DFT results

[PET-MAD-S 1.6+D3(BJ) (machine-learned potential)] Hg₃MgSeTe₃ (space group R3m, #160): lowest Γ-point phonon frequency excluding acoustic modes (imaginary reported as negative) = 16.05 1/cm
[DFT (PBEsol)] HfCr2TiN2 (space group Pm): magnetic moment per atom = 0.16 μ_B/atom
[DFT-LDA] Pb₄SSnTe₄ (space group I4/mmm, #139), ε_[001] = -2.4%, uniaxial: strain energy per atom = 8.739 meV per atom, longitudinal stress in uniaxial tension (+) or compression (−) = -3.930 GPa
[PBEsol+DMFT] cobalt iron vanadium sulfide (Co₄FeVS₈) (space group R3m, #160): maximum long-time d-shell magnetic moment in the paramagnetic phase = 0.831 Bohr magnetons, maximum short-time (τ = 0) d-shell moment = 1.876 Bohr magnetons, quasiparticle mass renormalisation = 1.700
[DFT (r2SCAN)] lead tin hafnium oxide (Pb₂SnHf₃O₉) (space group Cmmm, #65), using the Pb₂SnTi₃O₉ cell parameters: strong-absorption onset (α = 10 μm⁻¹) = 3.628 eV, reflectance (589 nm) = 20.55 %, refractive index at a wavelength of 589 nm = 2.658, extinction coefficient k at 589 nm = 0.000, refractive index at a wavelength of 193 nm = 2.542, extinction coefficient k at 193 nm = 1.446
[DFT (PBEsol)] titanium silicide (Ti₃Si) (space group Fm3̄m, #225): E_f = -0.37 eV/atom
[DFT (PBEsol)] In5BiSe4 (space group Immm): E_f = -0.35 eV/atom
[vdW-DF2] intermetallic Sc₄Ir₃ (space group R3̄m, #166), +1% strain along [112̄0], no Poisson relaxation: DOS near EF (about ±0.2 eV) = 0.564 states/eV per atom
[PET-OMAD-S (machine-learned potential)] InAl5Sb6 (space group Pm), +1% biaxial strain in the (001) plane, other dimensions held: strain energy per atom = 2.313 meV per atom, ⟨σ∥⟩ (tension positive) = 1.191 GPa
[DFT (r2SCAN)] intermetallic Co₄Pt₅In (space group P4/mmm, #123): mean atomic volume = 14.2 Å³/atom
[PET-MAD-S 1.6+D3(BJ) (machine-learned potential)] C₆H₆IN (space group P2₁/m, #11): mean atomic volume = 11.7 Å³/atom
[rVV10] Ge₄S₄SnTe (space group R3m, #160) (remark: doubtful: it includes the strain energy of another functional's geometry): E_f = -0.29 eV/atom
[hybrid DFT (HSE06)] CaInNO (space group Pca2₁, #29), using the CaGaNO cell parameters: calculated band gap = 2.59 eV
[SCAN] InGaPSb (space group P2221), on the lattice of InAlPSb: calculated band gap = 0.00 eV
[DFT (r2SCAN)] intermetallic MgVIr₄Ga₂ (space group P4/mmm, #123): magnetic moment per atom = 0.14 μ_B/atom
[rVV10] C₁₄H₁₀N₄S₄ (space group C2/m, #12): DOS near EF (about ±0.4 eV) = 0.176 states/eV per atom